{"formula": "the reaction RhCl(CO)2* → RhCl(CO)* + CO* on Rh(211)", "xc": "r2SCAN+rVV10//rev-vdW-DF2", "remark": "the same calculation in rev-vdW-DF2 missed its lab check; it probably has a faster way to split; the slab's lower magnetic state isn't used", "reaction barrier measured from the adsorbed reactant [eV]": 0.05, "saddle-point energy with respect to the gaseous reactant [eV]": -4.88}